Calculated properties

We ran r2SCAN on NiSn2Y6 (space group #189) and found that its electric field gradient (EFG) Vzz at nickel nuclei is 7.21 ×10²¹ V/m², its (Vxx − Vyy)/Vzz at the Ni site is 0.00, its Ni quadrupolar coupling magnitude is 28.2 MHz, its highest Ni NQR frequency is 14.1 MHz, its electric field gradient (EFG) Vzz at tin nuclei is 10.2 ×10²¹ V/m² and its (Vxx − Vyy)/Vzz at the Sn site is 0.00. When Au5Ge3Sr4 (space group #8) is calculated with r2SCAN, the elastic stiffness constant C11 is 82.2 GPa, the elastic stiffness constant C12 is 44.9 GPa, the elastic stiffness constant C13 is 17.7 GPa, the elastic stiffness constant C22 is 131 GPa, the elastic stiffness constant C23 is 44.5 GPa and the elastic stiffness constant C33 is 69.5 GPa. When C13H15ClN2O4 (space group #2) is calculated with r2SCAN+rVV10, the electron effective mass at 21° from the normal to the bc plane is 1.9 m_0, the effective mass mn* for electrons 17° away from the c axis is 4.2 m_0 and the electron effective mass at 4° from the normal to the ac plane is 13 m_0. We ran r2SCAN+rVV10 on C14H20O8 (space group #5) and found that its nearest-neighbour bond length d(C–H) is 1.09 Å and its nearest-neighbour bond length d(C–O) is 1.21 Å. We ran r2SCAN on In3Mg (space group #139) and found that its rigidity modulus is 10.2 GPa, its Young's modulus E is 28.5 GPa, its Poisson's ratio is 0.39, its mass per unit volume is 6.29 g/cc, its hydrostatic bulk modulus is 44.6 GPa and its elastic anisotropy index Aᵁ is 0.09. When AgGa3Y (space group #107) is calculated with r2SCAN, the ε2^inter(3 eV) is 18 and the ε2^inter(5 eV) is 6.8. When LaNiOs (space group #74) is calculated with r2SCAN, the average La Bader charge is 1.29 e, the average Ni Bader charge is -0.38 e and the average Os Bader charge is -0.90 e. We ran r2SCAN+rVV10 on C10H15Cl (space group #2) and found that its electron DOS effective mass is 0.93 m_0, its effective density of states for electrons at room temperature is 2.3e+19 cm⁻³, its energy separation to the next conduction band is 0.35 eV, its hole effective mass mh* is 2.9 m_0, its density of states effective mass of holes is 3.4 m_0 and its valence-band effective DOS at room temperature is 1.6e+20 cm⁻³. We ran r2SCAN+rVV10 on C18H14F4N2O2 (space group #2) and found that its 2p orbital population per C atom (occupied states) is 2.6, its carbon 2p band centre (filled states only, valence band top at zero) is -5.73 eV, its 1s orbital population per H atom (occupied states) is 0.7, its hydrogen 1s band centre (filled states only, valence band top at zero) is -6.44 eV, its 2p orbital population per O atom (occupied states) is 4.7 and its oxygen 2p band centre (filled states only, valence band top at zero) is -5.04 eV. When Ba3IrNaO6 (space group #167) is calculated with r2SCAN, the largest sphere-integrated spin magnetisation is 0.82 Bohr magnetons. We ran r2SCAN on AuBaMg2Si (space group #107) and found that its rigidity modulus is 30.5 GPa, its Young's modulus E is 77.1 GPa, its Poisson's ratio is 0.26, its mass per unit volume is 5.57 g/cc, its hydrostatic bulk modulus is 54.2 GPa and its elastic anisotropy index Aᵁ is 0.24. When LiBaSb (space group P63/mmc) is calculated with r2SCAN+rVV10, the average atomic basin volume of lithium from Bader analysis is 4.4 Å^3, the average atomic basin volume of barium from Bader analysis is 30.5 Å^3 and the average atomic basin volume of antimony from Bader analysis is 60.0 Å^3.